r2SCAN predicts that Co$_{4}$Ga$_{3}$Ge (R$\bar{3}$m, no. 166) (remark: the magnetic order is undecided) has a magnetic moment per atom of 0.0 μB/atom.
r2SCAN+rVV10 gives Hg$_{3}$Cd$_{5}$P$_{16}$ (P1, no. 1) a mass density of 4.98 g/cc, a decomposition energy (negative if stable) of 35 meV/atom and a cohesive energy of 2.83 eV atom⁻¹.
r2SCAN gives Nb$_{3}$Re (331) (Fm$\bar{3}$m, no. 225) a surface energy γ of 2.9 J/m^2.
r2SCAN+rVV10 gives Ta$_{2}$CSeS (P3m1, no. 156) a barrier height for layer gliding of 2.23 meV/Å^2 and a sliding barrier ΔE$_{slide}$ (larger value if there are two inequivalent gaps) of 2.23 meV/Å^2.
HSE06 with spin-orbit coupling where it matters, averaged at 300 K, over all directions predicts that SrCu2GeSe2S2 (P3121) (carriers: holes) has an average hole effective mass (HSE06) of 0.99 mₑ.
r2SCAN predicts that TlHoW$_{2}$O$_{8}$ (110) (C2/c, no. 15) has a surface energy γ of 0.7 J/m^2.
r2SCAN predicts that IrCuGe$_{2}$ (Pmc2$_{1}$, no. 26) has a magnetic moment per atom of 0.0 μB/atom.
r2SCAN gives Ga$_{3}$O$_{3}$N (02$\bar{2}$1) (R$\bar{3}$m, no. 166) (remark: may be polar) a surface energy γ of 1.9 J/m^2.
r2SCAN+rVV10 gives Pd$_{2}$SbTe$_{6}$ (R$\bar{3}$, no. 148) a computed VBM–CBM gap of 0.0 eV.
HSE06 gives NaBa6Nb(BO3)6 (R-3) a computed minimum vertical gap between the valence and conduction bands of 4.44 eV.
r2SCAN gives NdAlF6 (R-3) a formation enthalpy of -4.1 eV atom⁻¹.
r2SCAN predicts that Hf$_{10}$C$_{9}$ (P$\bar{1}$, no. 2) has a formation enthalpy of -1.1 eV atom⁻¹.
r2SCAN predicts that Ca$_{2}$GaAlO$_{5}$ (101) (Pnma, no. 62) has a surface energy γ of 1.4 J/m^2.
r2SCAN gives C14 ZrOs$_{2}$ (10$\bar{1}$0) a work function of 3.9 eV.
r2SCAN gives the (10-12) surface of ThAgZn (P63/mmc) a surface energy γ of 1.1 J/m^2.
r2SCAN predicts that Zr$_{5}$Pb$_{2}$B$_{8}$ (R$\bar{3}$m, no. 166) has a mass density of 7.87 g/cc, a decomposition energy (negative if stable) of 50 meV/atom, a cohesive energy of 6.42 eV atom⁻¹ and a total density of states (TDOS) at E$_{F}$ of 0.28 per eV per atom.
HSE06 gives CaAgAsO$_{4}$ (Cmcm, no. 63) an average volume per atom of 14 Å3/atom.
r2SCAN+rVV10 gives Ga$_{3}$Sb$_{17}$ (Cm, no. 8) a magnetic moment per atom of 0.0 μB/atom.
r2SCAN gives LaV$_{3}$O$_{9}$ (P2$_{1}$/m, no. 11) an elongation ratio of the Wulff shape of 1.03, an equilibrium crystal shape (ECS) flatness of 1.4, a Wulff area fraction of the main facet family of 32 %, a weighted surface energy of the Wulff shape of 0.48 J/m^2, a nanoparticle formation energy (size 5 nm) of -2.782 eV atom⁻¹ and an equilibrium crystal shape (ECS) sphericity Ψ of 0.89.
In experiments on HfSi2 (Cmcm), the work function is 4.51 eV (298 K). r2SCAN gives ZrSi2-type hafnium disilicide (131) a work function of 4.4 eV.
r2SCAN gives TiTa$_{2}$O$_{7}$ (C2/c, no. 15) a mass density of 7.57 g/cc, a decomposition energy (negative if stable) of 19 meV/atom and a cohesive energy of 7.16 eV atom⁻¹.
r2SCAN predicts that Ti$_{9}$N$_{7}$ (113) (P$\bar{1}$, no. 2) has a work function of 3.1 eV.
As measured, GeSe2 (amorphous) has an optical gap of 2.24 eV (298 K, approximate). HSE06+D3 predicts that GeSe$_{2}$ (germanium diselenide) (P4$_{2}$/nmc, no. 137) has a computed VBM–CBM gap of 1.1 eV.
r2SCAN predicts that Tl$_{2}$Ni$_{2}$O$_{7}$ (Fd$\bar{3}$m, no. 227) has a computed minimum vertical gap between the valence and conduction bands of 1.07 eV.
HSE06 gives GdIn17As6Se36 (P1) a computed VBM–CBM gap of 1.4 eV.
r2SCAN gives Ti$_{2}$MoSi (210) (F$\bar{4}$3m, no. 216) a surface energy γ of 1.9 J/m^2.
r2SCAN+U predicts that Mg32BeV7O40 (P4/m) (remark: the magnetic order is undecided) has a maximum local magnetic moment of 2.23 μB, a μ$_{0M}$ of 0.05 T and an energy advantage of parallel spin alignment over the best alternative arrangement of -37 meV per magnetic atom.
r2SCAN predicts that RhSn11Ge3SbO32 (Fmm2) has a K$_{0}$ of 212 GPa.
r2SCAN predicts that CuGeSiP3 (Cc) has an average volume per atom of 18 Å3/atom.
r2SCAN gives Co$_{2}$NiSi (I$\bar{4}$m2, no. 119) an average volume per atom of 11 Å3/atom.
r2SCAN gives GeAs (germanium arsenide) (P6$_{3}$/m, no. 176) a formation enthalpy of 0.0 eV atom⁻¹.
a constant relaxation time in r2SCAN with spin-orbit coupling gives SrSnTe2 (Pm) (temperature: 300, doping: 20) an n-type Seebeck coefficient S (CRTA, n = 10²⁰ cm⁻³, T = 300 K) of -61 μV K⁻¹ and a S (p-type, 10²⁰ cm⁻³, 300 K, constant τ) of 88 μV K⁻¹.